DFT results

CsTi24O6N21 in Cm by r2SCAN -> enthalpy of formation -2.16 eV per atom